RhVGe (space group F-43m, cubic) was studied in HSE06, where its bulk modulus equals 194 GPa.
Within HSE06, SnHgSe (space group P3m1, trigonal) is found to have a bulk modulus of 18 GPa.
Within BEEF-vdW, Pb3BaSe4 (space group Cmmm, orthorhombic) is found to have a bulk modulus of 41 GPa.
Sr2Ta2O7 (space group C2/m) was studied in PET-OMAD-S (machine-learned potential), where its bulk modulus equals 88 GPa.
ZnHg3SeTe3 (space group Cm, monoclinic) was studied in PBEsol, where its bulk modulus equals 45 GPa.
Within PBEsol, Ta2ZrVN4 (space group P4mm) (remark: not the ground state; doubtful) is found to have a bulk modulus of 316 GPa.
In2Al2PBi3 (space group P-4m2, tetragonal) was studied in PBEsol, where its bulk modulus equals 45 GPa.
PtMn2W (space group P4/mmm, tetragonal) was studied in PBEsol, where its bulk modulus equals 287 GPa.
W2BiAgO8 (space group P-1, triclinic) was studied in HSE06, where its bulk modulus equals 90 GPa.
Within PET-OMat-S (machine-learned potential), CuTlGeS4 (space group I-4) is found to have a bulk modulus of 33 GPa.
BiIn3Te4 (space group I4/mmm, tetragonal) was studied in PBEsol, where its bulk modulus equals 45 GPa.
Within PET-OMat-S (machine-learned potential), CdPb4Te5 (space group I4/m, tetragonal) is found to have a bulk modulus of 40 GPa.